First-principles data

| Compound | Space group | Theory | net magnetic moment μ [μB/atom] |
|---|---|---|---|
| Sn7Al16ZnO32 | Pm, monoclinic | r2SCANh | 0.00 |